DFT (r2SCAN) gives CoSi₃ (space group Im-3, #204) a formation energy per atom of 0.3 eV per atom. HSE06+D3 predicts that TlInSeS (space group R3m, #160) has a formation energy per atom of -0.6 eV per atom. r2SCAN+rVV10 predicts that Cu₂ZnGe₅P₈ (space group I-4m2, #119) has a formation energy per atom of -0.2 eV per atom. DFT (r2SCAN) predicts that Ta3Zn3N (space group Fd-3m) has a formation energy per atom of -0.5 eV per atom.